First-principles data

With r2SCAN, we obtain for Sr2GaGe6 (space group C2/m) a g(E$_{F}$) of 0.19 per eV per atom.
Calculations on VNi$_{12}$Cu$_{3}$ (space group P4/mmm) with r2SCAN yield a g(E$_{F}$) of 0.85 per eV per atom.